Simulation summary

| formula | space group | case | functional | remark | orientationally averaged effective hole mass (harmonic average) [m_e] |
|---|---|---|---|---|---|
| Ge2SiN4 | Cc | at 4 GPa | PBEsol | doubtful | 1.274 |
| O2 S1 Zn3 | Imm2, orthorhombic | at 3 GPa | PBEsol | doubtful | 0.272 |
| strontium aluminum tantalate | P4/mmm, tetragonal | on the lattice of Sr2ScTaO6 | r²SCAN+rVV10 | doubtful | 1.324 |
| ordered CsGeCl$_{1.5}$Br$_{1.5}$ | P-4m2, tetragonal | - | PBE | - | 0.097 |